First-principles data

At the r²SCAN level, Ca4 N4 Ru1 (P-1) shows a formation energy relative to the convex hull of 95 meV per atom, an atomization energy per atom of 4.53 eV atom⁻¹ and a density ρ of 3.86 g/cm3.